* diboron tetrafluoride (P2_1/c): r²SCAN+rVV10 electron effective mass 2.40 m0
* Fr2LiEuBr6 (Fm-3m): r²SCAN+rVV10 electron effective mass 11.00 m0
* TlHg3As2Cl3 (Pbcm): r²SCAN+rVV10 electron effective mass 0.35 m0
* Y2MnSe4 (Fd-3m): r²SCAN+rVV10 electron effective mass 0.48 m0
* RaYCuFeO5 (P4mm): r²SCAN+U electron effective mass 0.95 m0
* RbMnTiSe3 (P2_1/m): r²SCAN+rVV10 electron effective mass 1.30 m0
* elpasolite-type (NH4)2NaCrF6: r²SCAN+U electron effective mass 3.70 m0
* NaTlB2Cl8 (R-3): r²SCAN+rVV10 electron effective mass 2.20 m0
* CsRb2Ba2Br7 (Imm2): r²SCAN+rVV10 electron effective mass 0.47 m0
* CaTaAsO6 (P-31c): DFT-r2SCAN electron effective mass 0.90 m0
* LuWO4 (P2/c): r²SCAN+U electron effective mass 3.80 m0
* KNa4CuO2S (P4/mmm): DFT-r2SCAN electron effective mass 0.81 m0
* manganese(III) sulfate (P2_1/c): r²SCAN+U electron effective mass 15.00 m0
* LiCa2CuN2 (P42/mnm): DFT-r2SCAN electron effective mass 0.87 m0
* Sn2TeS (Pmc2_1): r²SCAN+rVV10 electron effective mass 0.26 m0
* Cs2TlBiO4 (I-4): DFT-r2SCAN electron effective mass 1.10 m0
* Cs5K3Cl8 (R-3m): r²SCAN+rVV10 electron effective mass 0.45 m0
* Sm2Co(SO4)2(TeO3)2 (P-1): r²SCAN+U electron effective mass 23.00 m0
* Sr4CoFeO8 (Cmmm): r²SCAN+U electron effective mass 0.92 m0
* Rb2IClF6 (P1): DFT-r2SCAN electron effective mass 5.40 m0
* ZnFeGe2O6 (C2/c): r²SCAN+U electron effective mass 0.34 m0
* CdZn7Se8 (F-43m): DFT-r2SCAN electron effective mass 0.13 m0
* KYZnSe3 (Cmcm): r²SCAN+rVV10 electron effective mass 0.60 m0
* Pb3O(OH)2I2 (C2/m): DFT-r2SCAN electron effective mass 0.45 m0
* Bi2MgPtO6 (P2_1/c): DFT-r2SCAN electron effective mass 0.80 m0
* RbHo(SO4)2 (P-3): DFT-r2SCAN electron effective mass 0.61 m0
* RaSrF4 (I4_1/amd): DFT-r2SCAN electron effective mass 0.48 m0
* Ba2TiO4 (P21/c): DFT-r2SCAN electron effective mass 1.20 m0
* SrY2PdO5 (P4/mbm): DFT-r2SCAN electron effective mass 4.40 m0
* K4HgSb2 (R-3m): r²SCAN+rVV10 electron effective mass 0.28 m0
* BaMn2V2O8 (R-3): r²SCAN+U electron effective mass 6.10 m0
* AcPtBr (P-3m1): r²SCAN+rVV10 electron effective mass 1.70 m0